oxygen vacancy near the interface between amorphous Al$_2$O$_3$ and ZnO(11$\bar{2}$0), 3.8 Å into the ZnO from interface 1, at a site bonded to 4 Zn by TASK (remark: one site in one model; shallow levels aren't counted) → stable charge with the Fermi level at the VBM of ZnO 2 e, stable charge with the Fermi level at the CBM of ZnO 0.00 e